Compound  Space group  System  Method  Remark  Surface energy [J/m2]
(110) Mo5W4 surface  I4/mmm  thickness t = 13.3 Å  DFT (PBEsol)  -  3.27
(110) CuPd2Hf surface  P4/mmm  thickness t = 4.7 Å  PET-OMat-S (machine-learned potential)  -  1.33
(110) Sc2YLaO6 surface  Pmn21  thickness t = 9.3 Å  MACE-MPA-0 (machine-learned potential)  -  1.68
(110) NiFr2Cl6 surface  Fm-3m  thickness t = 14.5 Å  PET-MAD-S 1.6 (machine-learned potential)  -  0.18
(101) Al4AuPd surface  P4/mmm  thickness t = 3.4 Å  MACE-MPA-0 (machine-learned potential)  -  0.93
(001) CoGeTe surface  Pbca  thickness t = 11.0 Å  DFT (PBEsol)  -  0.92
(100) Ir2PuSi2 surface  P4/nmm  thickness t = 6.1 Å  DFT (r2SCAN)  not the ground state  1.74
(100) Cs3H2F surface  I4/mmm  thickness t = 10.8 Å  rSCAN  doubtful: it includes the strain energy of another functional's geometry  0.23
(010) SnRuLa3 surface  P21/m  thickness t = 3.6 Å  hybrid DFT (HSE06)  doubtful: it includes the strain energy of another functional's geometry  0.91
(101) AgTi2Zr3 surface  P4/mmm  thickness t = 11.9 Å  EAM (force field)  -  1.52
(110) WNbTa2C4 surface  P4mm  thickness t = 6.6 Å  DFT (PBEsol)  -  1.72
(110) Au5Ta surface  C2/m  thickness t = 8.3 Å  PET-OMAD-S (machine-learned potential)  -  1.49
(10-10) Ga3NiRh2Hf3 surface  P-62m  thickness t = 18.4 Å  r2SCAN+rVV10  -  2.49
InSeO3F  P-1  (100) surface, 8.2 Å film  DFT (r2SCAN)  doubtful: it includes the strain energy of another functional's geometry  0.44
(11-20) PtCo3Rh surface  R3m  thickness t = 3.9 Å  DFT (PBEsol)  -  2.56
(11-20) Ga6Hf10C surface  P-31m  thickness t = 7.9 Å  DFT (PBEsol)  -  2.14